DFT results

Task: estimate the r2SCAN result for a nitrogen dangling bond with three Ga neighbours plus an added F atom, near the interface of Si3N4 grown on the polar faces of GaN (Si3N4/GaN interface 2, nitrogen-polar (000-1) orientation of the GaN, 1.0 Å into the GaN) (remark: one site in one model; the site was built around H, so may be tight; a lower structure may be missing; the passivant doesn't stay bonded at the defect; the defect moves or rebonds away from this site; its depth differs with its charge; not checked against measurements).
Answer: passivation reaction energy (negative if exothermic) exchanging atoms with F2 molecules (Fermi level at mid-gap of GaN) -1.92 eV and passivation reaction energy (negative if exothermic) from HF, releasing 1/2 H2 (Fermi level at mid-gap of GaN) 0.89 eV